| Formula | Space group | System | Functional | Remark | Result | observed |
|---|---|---|---|---|---|---|
| Cd3In2Al intermetallic | Cmmm, orthorhombic | -3.6% biaxial strain in the (001) plane | PBEsol | doubtful | E_strained − E_unstrained 16.97 meV per atom | - |
| Cu2ZnSiS4 | Pmn21, orthorhombic | +0.75% uniaxial strain along [001] | PBEsol | - | optical transition energy (median) 5.379 eV; E_strained − E_unstrained 0.414 meV per atom; uniaxial stress (tension positive) 1.089 GPa | - |
| FrKMnF5 | Pmmm | +1.8% shear strain between [001] and [100] | HSE06 | - | computed Eg 4.18 eV | - |
| ZnSiO3 | R3c, rhombohedral | - | PBEsol | - | a 4.858 Å; lattice constant c 12.38 Å; density 5.569 g/cc; ⟨dNN⟩ 1.823 Å | ZnSiO3 (ilmenite, R-3): density = 5.253 g/cm³ (X-ray density, powder X-ray diffraction) |
| PuSb (plutonium antimonide) | P4/mmm, tetragonal | - | PBEsol | without LO-TO splitting | maximum zone-center phonon frequency (no LO-TO splitting) 138 1/cm | - |
| Ni9ZnSn2 intermetallic | P4/mmm, tetragonal | - | HSE06 | - | net spin moment 0.40 Bohr magnetons per atom | - |
| Ni8CuAg intermetallic | P4/m, tetragonal | - | HSE06 | - | density of states within about 0.2 eV of the Fermi energy 0.294 states/eV per atom; spin polarization near EF -21.98 %; largest local spin magnetic moment μ_spin 0.899 μB | - |
| Na3P | Pm-3m | - | HSE06 | - | density 1.010 g/cc; ⟨dNN⟩ 2.739 Å; a 5.478 Å; average of the 2 shortest interatomic distances from the Na site 2.739 Å | Na3P (Na3As type, P63/mmc): density = 1.74 g/cm³ (298 K) |